Calculated properties

Si vacancy on the Si-terminated (112) surface of C11b MoSi2, top atoms shifted to the lowest form found in the cut's own cell by r2SCAN + transition-state theory with r2SCAN vibrations (remark: this method missed its lab check on pure metals' adatoms; may depend on the cell's size; this form of the face wouldn't be stable in equilibrium; may not be converged with the cell's size) => log10 of the surface mass-transport diffusivity δD in cm³/s at 100 °C (across [11-1], stoichiometric crystal) -25.3, log10 of the surface mass-transport diffusivity δD in cm³/s at 300 °C (across [11-1], stoichiometric crystal) -19.9, log10 of the surface mass-transport diffusivity δD in cm³/s at 400 °C (across [11-1], stoichiometric crystal) -18.5